We ran WC on WNbSiC₃ (P3m1) and found that its DOS near EF (about ±0.2 eV) is 0.440 states/eV per atom.
When ordered Hf₀.₈Zr₀.₂ (I4/m) (constrained to the Sc₄Zr lattice) is calculated with LDA, the DOS near EF (about ±0.2 eV) is 1.637 states/eV per atom.
When the gold arsenide AuAs (P3̄m1) is calculated with r²SCAN, the DOS near EF (about ±0.2 eV) is 0.380 states/eV per atom, the ħω_p (directional average) is 6.156 eV, the basal-plane Drude plasma energy ħω_p is 6.583 eV, the ωp ∥ c is 5.198 eV, the ρ × λ (directional average) is 12.41 10⁻¹⁶ Ω m² and the (ρλ)_ab is 11.03 10⁻¹⁶ Ω m².
We ran r2SCAN+rVV10 on intermetallic ScAg₂In₄ (P4/mmm) and found that its DOS near EF (about ±0.2 eV) is 0.363 states/eV per atom.